Calculated properties

According to PET-OMat-S+D3(BJ) (machine-learned potential), a neutral Sb monovacancy (site 2 of 3) in Ga7P4Sb3 [Cm, no. 8] (42-atom cell, chemical potentials of the pure elements) has a formation energy of 1.7 eV. According to PBEsol, a neutral S monovacancy (next to 2 Cd and 2 Pb) in PbCd5S3Se3 [Cm, no. 8] (36-atom cell, chemical potentials of the pure elements) (remark: doubtful: it includes the strain energy of another functional's geometry) has a formation energy of 1.8 eV. According to SCAN+rVV10, a neutral Se monovacancy (next to 3 Sb) in a sheet of InSbSSe2 (35-atom cell, chemical potentials of the pure elements) (remark: doubtful: it includes the strain energy of another functional's geometry) has a formation energy of 1.7 eV. At the LDA level, a neutral F interstitial defect in KCdBiCl6 [P312, no. 149] (27-atom cell, chemical potentials of the pure elements) (remark: doubtful: it includes the strain energy of another functional's geometry) shows a formation energy of -1.0 eV. According to rev-vdW-DF2, a neutral Sb vacancy (next to 3 Al and 1 Ga) in Ga3AlAs3Sb [R3m] (48-atom cell, from the pure elements) (remark: doubtful: it includes the strain energy of another functional's geometry) has a formation energy of 1.5 eV. At the PBEsol level, the neutral In self-interstitial in InAl5As5Sb [Cm, no. 8] (36-atom cell, chemical potentials of the pure elements) shows a formation energy of 2.5 eV. According to SevenNet-l3i5 (machine-learned potential), a neutral Nb-on-Cr antisite in Nb2Cr3Al [R-3m, no. 166] (24-atom cell, chemical potentials of the pure elements) has a formation energy of 0.9 eV. At the HSE06 level, a neutral Mo monovacancy in V2MoRu3 [P4/mmm, no. 123] (24-atom cell, chemical potentials of the pure elements) (remark: doubtful: it includes the strain energy of another functional's geometry) shows a formation energy of 2.3 eV.